crystal, system, theory, remark, intensity-weighted mean harmonic frequency [cm⁻¹], harmonic frequency with H replaced by D [cm⁻¹]
α-cristobalite SiO2(101) slab bearing 4.9 single silanols (≡Si-OH) per square nanometer of surface, "band of the skeletal bend at CH bonded to two C and Hf (mixed with the skeletal bend at C bonded to three C and Hf; Hf-C stretch of C bonded to three C and Hf; the 3rd highest in wavenumber of 3 such; 2 modes per cell) at the reacting site after the step O-H* + Hf(MeCp)2Me(OMe) → O-Hf(MeCp)2Me* + MeOH, 1.6 nm² cell", r2SCAN+rVV10, such values missed their lab check in r2SCAN+rVV10; the product may have lower forms, 361, 332